According to GGA-PBEsol, neutral V(P) (site 3 of 6) in Ga3In4P6As (Cm, monoclinic) (42-atom cell) has a mean radial displacement of the defect's first coordination shell (positive outward) of -0.065 Å and a largest atomic shift in the host crystal of 0.598 Å. At the r²SCAN level, neutral V(Cd) (next to 4 Te) in Cd3Mg3STe5 (P3m1, trigonal) (48-atom cell) shows a mean radial displacement of the defect's first coordination shell (positive outward) of -0.240 Å and a largest atomic shift in the host crystal of 0.327 Å. According to r²SCAN, neutral V(Pb) (site 3 of 3) in Pb3TeO4I2 (C2, monoclinic) (30-atom cell) has a mean radial displacement of the defect's first coordination shell (positive outward) of 0.199 Å and a largest atomic shift in the host crystal of 0.336 Å. According to r²SCAN, neutral Nb(Mo) (site 1 of 3) in Mo7Nb (R-3m, rhombohedral) (32-atom cell) has a mean radial displacement of the defect's first coordination shell (positive outward) of 0.020 Å and a largest atomic shift in the host crystal of 0.023 Å. According to r²SCAN, neutral V(N) (next to 6 Zr) in ZrHfCN (P3m1, trigonal) (32-atom cell) has a mean radial displacement of the defect's first coordination shell (positive outward) of 0.063 Å and a largest atomic shift in the host crystal of 0.094 Å. At the r²SCAN level, a neutral I-on-Ge antisite in Cs2GeI4 (I4/mmm) (35-atom cell) shows a mean radial displacement of the defect's first coordination shell (positive outward) of 0.302 Å and a largest atomic shift in the host crystal of 0.309 Å. According to r²SCAN, neutral La(Ni) (site 1 of 3) in AgNi4La2P3 (P-4m2, tetragonal) (30-atom cell) has a mean radial displacement of the defect's first coordination shell (positive outward) of 0.333 Å and a largest atomic shift in the host crystal of 0.334 Å. At the r²SCAN level, a neutral Ga vacancy (site 2 of 3) in ZrCu6Ga6 (C2/m) (26-atom cell) shows a mean radial displacement of the defect's first coordination shell (positive outward) of -0.040 Å and a largest atomic shift in the host crystal of 0.174 Å.